Compound  Space group  System  Theory  Remark  Surface energy per unit area [J m⁻²]  experimental value
strontium iodide  Pnma, orthorhombic  (100) slab, film 12.6 angstroms in thickness  MACE-MPA-0 (machine-learned potential)  -  0.06  -
Sc3In2N5  C2/m  (100) surface, 13.8 Å film  PBEsol  -  2.45  -
β-tin  -  (100) slab, film 5.9 angstroms in thickness  PET-OMat-S (machine-learned potential)  -  0.28  Sn (I41/amd): mean surface energy 0.685 J/m² (in Sn vapour, wire stretching)
TiB  Pnma  (001) surface, 6.8 Å film  PBE  doubtful: it includes the strain energy of another functional's geometry  3.11  -
Y2Ni2SiTe  R3m  (11-20) surface, 4.3 Å film  PET-OMat-S+D3(BJ) (machine-learned potential)  -  1.41  -
rutile-type silica  -  (001) slab, film 5.4 angstroms in thickness  PBE  doubtful: it includes the strain energy of another functional's geometry  0.73  SiO2 (phase not stated): mean surface energy 0.287 J/m² (surface free energy in vacuo)
trigonal tellurium  -  (10-11) slab, film 9.6 angstroms in thickness  PBE  doubtful: it includes the strain energy of another functional's geometry  0.25  -
α-CsHF2  I4/mcm  (100) surface, 6.1 Å film  CHGNet 0.3.0 (machine-learned potential)  -  0.13  -
Cd2Zn2Se3Te  Cm, monoclinic  (010) slab, film 8.4 angstroms in thickness  PBE+D3  doubtful: it includes the strain energy of another functional's geometry  0.35  -
fcc ruthenium  -  (111) slab, film 10.9 angstroms in thickness  PBE  -  2.32  -
GaBO2S  Ima2, orthorhombic  (010) slab, film 18.0 angstroms in thickness  PBEsol  -  0.47  -
InBTeF4  F-43m  (110) surface, 13.6 Å film  PBE  doubtful: the cells may differ in a second way, such as a distortion that only some of them made, so their differences needn't come from the stated change  -0.72  -
sphalerite-type cadmium telluride  -  (110) slab, film 4.5 angstroms in thickness  SevenNet-l3i5 (machine-learned potential)  -  0.14  -
PtPdGeSi  P2_1/m, monoclinic  (010) slab, film 7.2 angstroms in thickness  RPBE  doubtful: it includes the strain energy of another functional's geometry  1.08  -
Sc2OSeTe  R3m, rhombohedral  (11-20) slab, film 5.5 angstroms in thickness  PET-OMAD-S (machine-learned potential)  -  0.61  -
AgAu  P4/mmm, tetragonal  (101) slab, film 7.0 angstroms in thickness  PBEsol  -  1.02  -